{"formula": "amorphous In-Ga-Zn oxide (In:Ga:Zn = 3:1:2)", "case": "O atom (neighbours Zn at 1.89 Å (which has 4 O), In at 2.05 Å (4 O), In at 2.08 Å (5 O); 3.48 Å from the defect) at interstitial H (charge -1; as H on metal; nearest metals Zn at 1.7 Å, In at 2.0 Å, Ga at 2.9 Å, Zn at 2.9 Å and Zn at 3.2 Å)", "xc": "r2SCAN meta-GGA", "remark": "such values missed their lab check; a learned potential made the glass; usually not the lowest form at this charge", "¹⁷O quadrupolar coupling constant C_Q [MHz]": 6.33, "ηQ": 0.15}
{"formula": "amorphous In-Ga-Zn-O (In:Ga:Zn = 5:1:6)", "case": "O atom (bonded to 1 In and 3 Zn; 3.64 Å from the defect) at interstitial H (charge +1; as a hydroxyl; nearest metals Zn at 2.6 Å, Zn at 2.6 Å, In at 2.6 Å, Zn at 2.8 Å and Zn at 2.8 Å)", "xc": "HSE06 on r2SCAN geometries", "remark": "such values missed their lab check; a learned potential made the glass; includes a lasting rearrangement of the glass", "¹⁷O quadrupolar coupling constant C_Q [MHz]": -2.48}